Calculated properties

Q: What does WC give for CsNaMgCdSb2 (space group Cm) (remark: doubtful: it includes the strain energy of another functional's geometry)?
A: The mixing enthalpy with respect to P-3m1 CsNaCd2Sb2 and P-3m1 CsNaMg2Sb2 is -2.344 meV atom⁻¹.